Simulation summary

Calculations on Sn replacing In (Sn_In) in HfZrInAl [P4mm] (1 in 8) with r2SCAN+rVV10 yield an electronic density of states near the Fermi level (within about 0.4 eV) of 0.596 states/eV per atom.

With r2SCAN+D3(BJ)-ATM, we obtain for Re replacing Hg (Re_Hg) in Cu2HgSiS4 [Pmn21] (1 in 4) a total magnetization of the cell of 1 μB and a maximum local spin moment of 0.349 μB.

With r2SCAN meta-GGA, we obtain for a (010) slab of AgAuCuSn (about 9 Å thick (on the ordered crystal's own axes)) a work function Φ of 4.50 eV.

With r2SCAN meta-GGA, we obtain for Cl substituting for S in KLiS [P63/mmc] (1 in 8) a lattice parameter along the a axis of 4.194 Å, a c of 9.393 Å, a ⟨d⟩ from the doped site to its 3 NNs of 2.586 Å and an atomic volume change ΔΩ/Ω_0 of 4.888 %.

With HSE06 hybrid DFT, we obtain for MgLu2TiO6 [P21/c] a volume of 11.0 A^3/atom.

Calculations on Ru substituting for Co (site 3 of 4) in Rh3Co4 [R3m] (25% Ru) with r2SCAN meta-GGA (remark: doubtful: two programs disagree under PBEsol) yield a total magnetization of the cell of 8.724 μB.

Calculations on Mo12S15Br [R3] with HSE06 hybrid DFT yield a calculated widest DOS gap near the Fermi level E_F of 0.735 eV and a calculated E_gap (HOMO-LUMO) of 0.000 eV.

With r2SCAN+rVV10, we obtain for Ga2AlP3 [C222] (remark: doubtful: it includes the strain energy of another functional's geometry) a formation enthalpy of -0.58 eV/atom.

With HSE06 hybrid DFT, we obtain for Pb substituting for Ga (next to 1 As and 3 Sb) in In5Ga2AsSb6 [Cm] (1 in 6) (remark: doubtful: it includes the strain energy of another functional's geometry) a substitution energy E_sub of 1.01 eV.

With MS-B86bl, we obtain for CsRbTlSb(100) surface [Imm2] (9.2 Å film) a calculated E_g (direct) of 0.591 eV.

Calculations on Pd4Ag5 [I4/mmm] with MS-PBEl (remark: doubtful: the average over energy may be far from the value at the Fermi level itself, and can even change the other way) yield an electronic density of states near the Fermi level (within about 0.4 eV) of 0.613 states/eV per atom.

With DFT (PBEsol), we obtain for Zr4NiS8 [C2/m] a Θ_D (elastic) of 369.1 K.

Calculations on Zr3InC [C2/m] with r2SCAN+SOC yield an electronic density of states near the Fermi level (within about 0.2 eV) of 0.409 states/eV per atom.

Calculations on Rb2Pd3S4(010) surface [Fddd] (10.7 Å film) with r2SCAN meta-GGA yield a calculated E_gap of 0.00 eV.

Calculations on FePt2Pd2Ni3 [P2/m] with MACE-MPA-0 (machine-learned potential) yield a Voigt–Reuss–Hill shear modulus of 81.84 GPa, an E_VRH of 215.9 GPa, a ν (Hill average) of 0.319, a longitudinal sound velocity v_l (polycrystalline) of 4.930 km/s, a v_t (polycrystal) of 2.541 km/s and a Θ_D (elastic) of 354.2 K.

With HSE06 hybrid DFT, we obtain for Se substituting for Sb (site 5 of 5) in Ga5AlPSb5 [P1] (1 in 10) (remark: doubtful: it includes the strain energy of another functional's geometry) a substitution energy E_sub of -0.12 eV.

Calculations on Fe6Co5Ni(10-10) surface [P-3m1] (3.4 Å film) with r2SCAN meta-GGA (remark: doubtful: the result may have an error that comes from the set-up or the analysis) yield a maximum local spin moment of 3.203 μB.

With r2SCAN+SOC, we obtain for ScIrGa2 [P21/m] a volume of 16.7 A^3/atom.

Calculations on V7Pt [Im-3m] with r2SCAN meta-GGA yield a lattice parameter along the a axis of 5.976 Å.

Calculations on SrCu2SiS4(100) surface [I-42m] (9.2 Å film) with r2SCAN+SOC (remark: doubtful: it includes the strain energy of another functional's geometry) yield a specific surface energy of 0.44 J/m2.

With HSE06 hybrid DFT, we obtain for Tl2PbZrSe4 [C2/c] a calculated widest DOS gap near the Fermi level E_F of 1.181 eV and a calculated E_gap (HOMO-LUMO) of 1.181 eV.

With r2SCAN+D3(BJ), we obtain for a neutral Se-site vacancy (V_Se) (site 3 of 3) in Ga4Se3S [P-6m2] (48-atom cell) an average outward displacement of the defect's nearest neighbors of -0.350 Å and a max. displacement of host atoms of 0.352 Å.

Calculations on SrAgAl2Si(010) surface [Imm2] (6.6 Å film) with r2SCAN meta-GGA yield an electronic density of states near the Fermi level (within about 0.2 eV) of 0.407 states/eV per atom.

With r2SCAN meta-GGA, we obtain for YH2Cl [P6/mmm] a calculated E_g (direct) of 1.632 eV.